Crystal	Symmetry	Case	Theory	Average volume per atom [Å³/atom]
lead zirconium oxide (Pb₂Zr₃O₈)	C2/m	+1% biaxial strain in the (010) plane	HSE06 hybrid DFT	16.5
titanium palladium gallium antimonide (Ti₂Pd₂GaSb)	Ama2	at 5 GPa	PET-OMat-S+D3(BJ) (machine-learned potential)	17.6
magnesium germanium nitride (MgGeN₂)	R3̄m	+0.5% uniaxial strain along [1-100]	DFT (PBEsol)	9.5
PtAgF6	R-3	at 4 GPa	DFT-LDA	11.7
Ca₂Pd₂Zn intermetallic	Immm	-	MACE-MPA-0 (machine-learned potential)	21.9
Cu1 Ge4 Se3 Te2	I4mm	at 1 GPa	r2SCAN meta-GGA	22.8
Cr1 H4 I2 O2	Pmna	at 2.5 GPa	r2SCAN+rVV10	15.1
S3 Sn5 Te2	Immm	-	r2SCAN meta-GGA	27.6